Computed values

Crystal  Space group  Case  Functional  E_vac − E_F [eV]  expt.
LaFe2Si2(103) surface  I4/mmm, No. 139  -  r2SCAN meta-GGA  3.65  -
Ni2In-type Zr2Al(10-12) surface  -  -  r2SCAN+rVV10  3.86  -
Ti2ReOs(111) surface  Fm-3m, No. 225  -  r2SCAN+rVV10  4.09  -
ThRu3Si2(11-21) surface  P6/mmm, No. 191  -  r2SCAN+rVV10  4.47  -
Mn5Fe3(221) surface  Cmmm, No. 65  -  r2SCAN meta-GGA  4.65  -
nickel(II) telluride (NiTe)  P4/nmm, No. 129  (001) slab  r2SCAN+rVV10  4.75  -
C15 ZrFe2  Fd-3m  (210) surface  r2SCAN meta-GGA  3.64  -
Pd3P  Pnma  (201) surface  r2SCAN meta-GGA  4.85  -
Ta2Nb3C4(31-2) surface  C2/m, No. 12  -  r2SCAN meta-GGA  3.68  -
Sc5CN4(310) surface  I4/m, No. 87  -  r2SCAN meta-GGA  4.18  -
Hf3ZnO(130) surface  Cmcm, No. 63  -  r2SCAN meta-GGA  3.94  -
Mn4Fe2Ga3(01-12) surface  P-3m1, No. 164  -  r2SCAN meta-GGA  4.19  -
UPd2Al3(11-20) surface  P6/mmm, No. 191  -  r2SCAN meta-GGA  4.09  -
MgHf2N3  Pnma  (010) surface  r2SCAN meta-GGA  2.16  -
Ca6Ag2Hg(111) surface  Immm, No. 71  -  r2SCAN meta-GGA  2.97  -
Fe4RhAl2(01-15) surface  R-3m, No. 166  -  r2SCAN meta-GGA  3.81  -
Nb2Mo3Ga3(10-12) surface  P63/mcm, No. 193  -  r2SCAN meta-GGA  4.30  -
hcp hafnium(11-21) surface  P63/mmc, No. 194  -  r2SCAN+rVV10  3.49  Hf (P63/mmc): work function = 3.9 eV (commercially pure, 0.2-3% Zr)
Y6Ag5Tl(021) surface  Cmmm, No. 65  -  r2SCAN meta-GGA  3.05  -
Pd6B(101) surface  C2/c, No. 15  -  r2SCAN meta-GGA  5.05  -
Y3BCl3(100) surface  I4132, No. 214  -  r2SCAN meta-GGA  2.47  -
Hf4N5(001) surface  C2/m, No. 12  -  r2SCAN meta-GGA  3.35  -
HfZr3(40-41) surface  P6/mmm, No. 191  -  r2SCAN meta-GGA  3.17  -
ZrRh2Cu(110) surface  P4/mmm, No. 123  -  r2SCAN meta-GGA  4.21  -